Q: What does MACE-MPA-0 (machine-learned potential) give for Sr3VMoO7 in I4mm?
A: The incompressibility is 132 GPa.